Simulation summary

1. Cu2CoCrO4 [C2/m], +1.2% biaxial strain in the (001) plane: HISS calculated band gap 3.27 eV